DFT results

hexagonal 2H-MoTe2 (P63/mmc) with Te sites 2.08% occupied by I (5.4×10²⁰ dopants/cm³), layered bulk crystal, periodic neutral dopants, pristine r2SCAN+rVV10 cell, no SOC by r2SCAN on r2SCAN+rVV10 geometries (remark: not checked against measurements) => no. of mobile electrons per dopant atom 1
GaAlAs2 (P-4m2) with Si on 12.5% of the Al sites (1.4×10²¹ cm⁻³), ordered alloy, periodic array of neutral dopants, at the undoped r2SCAN lattice, no spin-orbit coupling by HSE06 on r2SCAN geometries (remark: not checked against measurements) => no. of mobile electrons per dopant atom 1, calculated energy gap of the pure host crystal 1.824 eV
Zn2SnO4 (P4122) with substitutional Ta_Sn on 6.25% of Sn sites, 7.7×10²⁰ /cm³, non-SOC calculation, ordered array of neutral impurities, host at its undoped r2SCAN lattice constants by LAK on r2SCAN geometries (remark: not checked against measurements) => no. of mobile electrons per dopant atom 1
γ-InSe (R3m) doped with Si on 2% of the In sites (3.4×10²⁰ cm⁻³), bulk van der Waals crystal, ordered neutral dopants on the site next to 3 Se and 1 In in the layer's lower half along z, lattice fixed at undoped-host r2SCAN+rVV10 values, 3m site, without spin-orbit coupling by r2SCAN on r2SCAN+rVV10 geometries (remark: not checked against measurements; another form is close in energy, and other methods may prefer it) => no. of mobile electrons per dopant atom 1
I-doped wurtzite CdSe (P6₃mc) with I on 2.78% of the Se sites (4.9×10²⁰ cm⁻³), ordered neutral dopants, r2SCAN+rVV10 lattice parameters of the pristine host, spin-orbit coupling neglected by LAK on r2SCAN geometries (remark: not checked against measurements) => no. of mobile electrons per dopant atom 1
bromine-doped In2O3 (Ia-3) containing 9.5×10²⁰ cm⁻³ of substitutional Br_O (2.08% of that sublattice), non-SOC calculation, ordered array of neutral impurities, host at its undoped r2SCAN lattice constants by r²SCAN (remark: not checked against measurements) => no. of mobile electrons per dopant atom 1
Zn2SnO4 (P4122), with 6.25% of Zn replaced by Mo (1.5 × 10^21 cm^-3), ordered array of neutral impurities, 6 nearest-neighbor O, pure host's r2SCAN lattice, spin-orbit coupling neglected by LAK on r2SCAN geometries (remark: not checked against measurements; one dopant per cell can't show mixed charge states) => no. of mobile electrons per dopant atom 1
bulk ZnSe (F-43m) in which 1.56% of the selenium sites are occupied by iodine (impurity density 3.4×10²⁰ cm⁻³), non-SOC calculation, ordered array of neutral impurities, host at its undoped r2SCAN lattice constants by LAK on r2SCAN geometries (remark: not checked against measurements) => no. of mobile electrons per dopant atom 1